{"formula": "bare Cu(100) surface", "case": "ordered monolayer of the phosphonic acid C12H11O3P (R-PO(OH)2 → RPO3H* + ½ H2, R = biphenyl-4-yl), 3.94 molecules/nm², 2 per cell", "xc": "r2SCAN+rVV10 on rev-vdW-DF2 geometries", "remark": "this kind of calculation missed its lab check; such changes were mostly too negative", "change in work function on coating [eV]": -1.78}